Calculated properties

amorphous multicomponent oxide with In, Ga and Zn cations in a mole ratio of 1:4:1, Ga atom (bonded to 4 O; 3.96 Å from the defect) at an O vacancy (charge 0; the missing O was bonded to 2 Ga; nearest metals Ga at 1.7 Å, Ga at 1.7 Å, Zn at 2.7 Å, Ga at 2.9 Å and Zn at 3.1 Å) | r²SCAN (remark: not checked against measurements; a learned potential made the glass; with the core hole its sign may differ) | initial-state Ga 1s binding-energy shift (relative to its element's mean in the defect-free film): 0.01 eV | initial-state Ga 1s binding-energy shift (relative to the same atom without the defect): 0.04 eV
a-InGaO (In:Ga = 1:5), Ga atom (bonded to 5 O; 2.99 Å from the defect) at interstitial H (charge -1; as H on metal; nearest metals Ga at 1.6 Å, In at 2.1 Å, Ga at 3.0 Å, Ga at 3.0 Å and Ga at 3.3 Å) | r²SCAN (remark: not checked against measurements; a learned potential made the glass; usually not the lowest form at this charge; without the cell's charged background, about 0.2 eV higher per unit of positive charge; with the core hole its sign may differ) | initial-state Ga 1s binding-energy shift (relative to its element's mean in the defect-free film): -0.12 eV | initial-state Ga 1s binding-energy shift (relative to the same atom without the defect): -0.07 eV
a-GaZnO (Ga:Zn = 1:2), Ga atom (bonded to 4 O; 2.64 Å from the defect) at interstitial H (charge +1; as a hydroxyl; nearest metals Zn at 2.4 Å, Zn at 2.5 Å, Ga at 2.6 Å, Zn at 2.7 Å and Ga at 3.4 Å) | r²SCAN (remark: not checked against measurements; a learned potential made the glass; includes a lasting rearrangement of the glass; without the cell's charged background, about 0.2 eV higher per unit of positive charge; with the core hole its sign may differ) | initial-state Ga 1s binding-energy shift (relative to its element's mean in the defect-free film): 0.12 eV | initial-state Ga 1s binding-energy shift (relative to the same atom without the defect): 0.12 eV
amorphous multicomponent oxide with In, Ga and Zn cations in a mole ratio of 1:1:4, Ga atom (with a share of the trapped electrons; neighbours O at 1.81, 1.84 and 1.87 Å; nearest metal In at 2.65 Å; 2.96 Å from the defect) at interstitial H (charge -1; as a hydroxyl; nearest metals Zn at 2.5 Å, Zn at 2.7 Å, Zn at 2.8 Å, Zn at 2.8 Å and Ga at 3.0 Å) | r²SCAN (remark: not checked against measurements; a learned potential made the glass; metals trap two of the electrons, and in HSE06 such forms are almost never as stable as charge +1; without the cell's charged background, about 0.2 eV higher per unit of positive charge; with the core hole its sign may differ) | initial-state Ga 1s binding-energy shift (relative to its element's mean in the defect-free film): 0.51 eV | initial-state Ga 1s binding-energy shift (relative to the same atom without the defect): 0.53 eV
a-Ga2O3, Ga atom (bonded to 4 O; 3.64 Å from the defect) at interstitial H (charge -1; as H on metal; nearest metals Ga at 1.6 Å, Ga at 1.8 Å, Ga at 2.8 Å, Ga at 2.8 Å and Ga at 3.0 Å) | r²SCAN (remark: not checked against measurements; a learned potential made the glass; usually not the lowest form at this charge; includes a lasting rearrangement of the glass; without the cell's charged background, about 0.2 eV higher per unit of positive charge; with the core hole its sign may differ) | initial-state Ga 1s binding-energy shift (relative to its element's mean in the defect-free film): -0.06 eV | initial-state Ga 1s binding-energy shift (relative to the same atom without the defect): -0.01 eV
a-GaZnO (Ga:Zn = 2:1), Ga atom (bonded to 4 O; 3.51 Å from the defect) at an O vacancy with one H 2.8 Å away (charge -1; as H on metal; the missing O was bonded to 2 Ga and 1 Zn; the metals nearest to the vacant site are Ga at 1.5 Å, Ga at 1.5 Å, Zn at 2.6 Å, Ga at 3.5 Å and Zn at 3.5 Å) | r²SCAN (remark: not checked against measurements; a learned potential made the glass; metals trap two of the electrons; without the cell's charged background, about 0.2 eV higher per unit of positive charge; with the core hole its sign may differ) | initial-state Ga 1s binding-energy shift (relative to its element's mean in the defect-free film): 0.38 eV | initial-state Ga 1s binding-energy shift (relative to the same atom without the defect): 0.01 eV
a-GaZnO (Ga:Zn = 5:1), Ga atom (bonded to 5 O; 2.82 Å from the defect) at interstitial H (charge -1; as H on metal; nearest metals Ga at 1.5 Å, Ga at 2.5 Å, Ga at 2.8 Å, Ga at 2.9 Å and Ga at 2.9 Å) | r²SCAN (remark: not checked against measurements; a learned potential made the glass; usually not the lowest form at this charge; includes a lasting rearrangement of the glass; without the cell's charged background, about 0.2 eV higher per unit of positive charge; with the core hole its sign may differ) | initial-state Ga 1s binding-energy shift (relative to its element's mean in the defect-free film): -0.16 eV | initial-state Ga 1s binding-energy shift (relative to the same atom without the defect): -0.15 eV
amorphous multicomponent oxide with In, Ga and Zn cations in a mole ratio of 3:2:1, Ga atom (bonded to 4 O; 3.65 Å from the defect) at interstitial H (charge +1; as a hydroxyl; nearest metals Ga at 2.4 Å, Zn at 2.7 Å, In at 2.7 Å, Ga at 2.8 Å and In at 3.2 Å) | r²SCAN (remark: not checked against measurements; a learned potential made the glass; without the cell's charged background, about 0.2 eV higher per unit of positive charge; with the core hole its sign may differ) | initial-state Ga 1s binding-energy shift (relative to its element's mean in the defect-free film): 0.02 eV | initial-state Ga 1s binding-energy shift (relative to the same atom without the defect): 0.06 eV
a-InGaO (In:Ga = 2:1), Ga atom (bonded to 4 O; 3.94 Å from the defect) at an O vacancy holding one H (charge +1; as H on metal; the missing O was bonded to 1 In and 2 Ga; nearest metals Ga at 1.8 Å, Ga at 2.0 Å, In at 2.6 Å, In at 3.3 Å and In at 3.3 Å) | r²SCAN (remark: not checked against measurements; a learned potential made the glass; without the cell's charged background, about 0.2 eV higher per unit of positive charge; with the core hole its sign may differ) | initial-state Ga 1s binding-energy shift (relative to its element's mean in the defect-free film): -0.01 eV | initial-state Ga 1s binding-energy shift (relative to the same atom without the defect): -0.04 eV
amorphous In-Ga oxide (In:Ga = 3:1), Ga atom (bonded to 4 O; 3.43 Å from the defect) at an O vacancy holding one H (charge +1; as H on metal; the missing O was bonded to 2 In and 2 Ga; nearest metals Ga at 1.9 Å, In at 2.3 Å, Ga at 2.4 Å, In at 2.5 Å and Ga at 3.4 Å) | r²SCAN (remark: not checked against measurements; a learned potential made the glass; the structure isn't a minimum in HSE06; includes a lasting rearrangement of the glass; without the cell's charged background, about 0.2 eV higher per unit of positive charge; with the core hole its sign may differ) | initial-state Ga 1s binding-energy shift (relative to its element's mean in the defect-free film): 0.43 eV | initial-state Ga 1s binding-energy shift (relative to the same atom without the defect): 0.16 eV
amorphous In-Ga oxide (In:Ga = 1:2), Ga atom (with a share of the trapped electrons; neighbours O at 1.86, 1.88 and 1.90 Å; nearest metal In at 2.50 Å; 2.56 Å from the defect) at interstitial H (charge -1; as a hydroxyl; nearest metals Ga at 2.3 Å, Ga at 2.4 Å, Ga at 2.6 Å, Ga at 3.0 Å and In at 3.3 Å) | r²SCAN (remark: not checked against measurements; a learned potential made the glass; metals trap two of the electrons, and in HSE06 such forms are almost never as stable as charge +1; without the cell's charged background, about 0.2 eV higher per unit of positive charge; with the core hole its sign may differ) | initial-state Ga 1s binding-energy shift (relative to its element's mean in the defect-free film): 0.26 eV | initial-state Ga 1s binding-energy shift (relative to the same atom without the defect): 0.17 eV
amorphous multicomponent oxide with In, Ga and Zn cations in a mole ratio of 1:2:1, Ga atom (bonded to 5 O; 2.56 Å from the defect) at interstitial H (charge +1; as a hydroxyl; nearest metals Zn at 2.3 Å, In at 2.4 Å, Ga at 2.6 Å, In at 2.6 Å and Ga at 2.8 Å) | r²SCAN (remark: not checked against measurements; a learned potential made the glass; without the cell's charged background, about 0.2 eV higher per unit of positive charge; with the core hole its sign may differ) | initial-state Ga 1s binding-energy shift (relative to its element's mean in the defect-free film): 0.22 eV | initial-state Ga 1s binding-energy shift (relative to the same atom without the defect): 0.13 eV
amorphous In-Ga-Zn oxide (In:Ga:Zn = 2:1:1), Ga atom (with a share of the trapped electrons; neighbours O at 1.93, 1.93, 2.00 and 2.27 Å; nearest metal Ga at 2.56 Å; 1.59 Å from the defect) at an O vacancy (charge 0; the missing O was bonded to 1 In, 2 Ga and 1 Zn; nearest metals Ga at 1.6 Å, Ga at 1.6 Å, In at 2.2 Å, Zn at 2.4 Å and In at 3.7 Å) | r²SCAN (remark: not checked against measurements; a learned potential made the glass; with the core hole its sign may differ) | initial-state Ga 1s binding-energy shift (relative to its element's mean in the defect-free film): 0.66 eV | initial-state Ga 1s binding-energy shift (relative to the same atom without the defect): 0.34 eV
amorphous multicomponent oxide with In, Ga and Zn cations in a mole ratio of 1:3:2, Ga atom (bonded to 4 O; 3.80 Å from the defect) at an O vacancy holding two H (charge +2; as one H on metal and a hydroxyl; the missing O was bonded to 2 Ga and 2 Zn; nearest metals Zn at 1.5 Å, Ga at 1.9 Å, Zn at 2.2 Å, Ga at 2.3 Å and Ga at 3.3 Å) | r²SCAN (remark: not checked against measurements; a learned potential made the glass; without the cell's charged background, about 0.2 eV higher per unit of positive charge; with the core hole its sign may differ) | initial-state Ga 1s binding-energy shift (relative to its element's mean in the defect-free film): -0.24 eV | initial-state Ga 1s binding-energy shift (relative to the same atom without the defect): -0.15 eV
amorphous multicomponent oxide with In, Ga and Zn cations in a mole ratio of 10:1:1, Ga atom (bonded to 6 O; 3.44 Å from the defect) at an O vacancy (charge +2; the missing O was bonded to 4 In; nearest metals In at 2.0 Å, In at 2.2 Å, In at 2.3 Å, In at 2.3 Å and Ga at 3.4 Å) | r²SCAN (remark: not checked against measurements; a learned potential made the glass; without the cell's charged background, about 0.2 eV higher per unit of positive charge; with the core hole its sign may differ) | initial-state Ga 1s binding-energy shift (relative to its element's mean in the defect-free film): -0.41 eV | initial-state Ga 1s binding-energy shift (relative to the same atom without the defect): -0.02 eV
a-GaZnO (Ga:Zn = 1:1), Ga atom (bonded to 4 O; 2.37 Å from the defect) at interstitial H (charge +1; as a hydroxyl; nearest metals Ga at 2.4 Å, Zn at 2.6 Å, Ga at 3.2 Å, Zn at 3.4 Å and Zn at 3.6 Å) | r²SCAN (remark: not checked against measurements; a learned potential made the glass; includes a lasting rearrangement of the glass; without the cell's charged background, about 0.2 eV higher per unit of positive charge; with the core hole its sign may differ) | initial-state Ga 1s binding-energy shift (relative to its element's mean in the defect-free film): -0.08 eV | initial-state Ga 1s binding-energy shift (relative to the same atom without the defect): 0.11 eV
amorphous InGaZnO4 generated with a cooling rate of 270 K/ps, Ga atom (bonded to 4 O; 2.54 Å from the defect) at an O vacancy with one H 4.6 Å away (charge +1; as H on metal; the missing O was bonded to 1 In and 3 Zn; the metals nearest to the vacant site are Zn at 1.9 Å, Zn at 2.3 Å, In at 2.6 Å, Zn at 2.9 Å and Ga at 3.2 Å) | r²SCAN (remark: not checked against measurements; a learned potential made the glass; includes a lasting rearrangement of the glass; without the cell's charged background, about 0.2 eV higher per unit of positive charge; with the core hole its sign may differ) | initial-state Ga 1s binding-energy shift (relative to its element's mean in the defect-free film): -0.12 eV | initial-state Ga 1s binding-energy shift (relative to the same atom without the defect): -0.03 eV
amorphous multicomponent oxide with In, Ga and Zn cations in a mole ratio of 2:1:3, Ga atom (bonded to 5 O; 2.65 Å from the defect) at an O vacancy holding one H (charge -1; as H on metal; the missing O was bonded to 3 In; nearest metals In at 2.1 Å, In at 2.6 Å, In at 2.6 Å, Ga at 2.6 Å and Ga at 3.1 Å) | r²SCAN (remark: not checked against measurements; a learned potential made the glass; the structure isn't a minimum in HSE06; it may ionize in a larger cell; metals trap two of the electrons, and in HSE06 such forms are almost never as stable as charge +1; without the cell's charged background, about 0.2 eV higher per unit of positive charge; with the core hole its sign may differ) | initial-state Ga 1s binding-energy shift (relative to its element's mean in the defect-free film): -0.24 eV | initial-state Ga 1s binding-energy shift (relative to the same atom without the defect): -0.04 eV